Computed values

## C5Cl8F4N2O (C2/c)
r²SCAN+rVV10 results
hole effective mass (harmonic mean over directions): 3.672 m_e

## SmPt₂Zn₂ (P4/mmm), +1.6% biaxial strain in the (110) plane, other dimensions held
HSE results
theoretical E_gap: 0.0 eV

## C2H4N4 (P21/c)
CHGNet 0.3.0+D3(BJ) (machine-learned potential) results
remark: without LO-TO splitting
top zone-centre optical mode: 3058 1/cm

## SnPbAs2 (R3m)
rVV10 results
V/N: 27 Å^3/atom

## GdCoGe₃ (Pmn2₁)
GGA-PBEsol results
density of electronic states g(E) within roughly 0.2 eV on either side of the Fermi level: 0.385 states/eV per atom
spin polarization near the Fermi level: -10.35 %
Voigt–Reuss–Hill shear modulus: 61.25 GPa
isotropic Young's modulus in the Voigt–Reuss–Hill (VRH) scheme: 153.5 GPa
largest local magnetic moment (spin contribution): 6.939 Bohr magnetons
total-energy difference E − E_I4mm: 48.85 meV/atom

## As₅P₃ (P1), P1 order with 42% unlike pairs
PET-OMAD-S+D3(BJ) (machine-learned potential) results
V/N: 19 Å^3/atom

## Sc₃TiN₄ (P2/c)
MACE-MPA-0 (machine-learned potential) results
remark: without LO-TO splitting
top zone-centre optical mode: 620 1/cm

## Hf2Sn (I4/mmm)
r²SCAN+SOC results
formation energy per atom: -0.3 eV atom⁻¹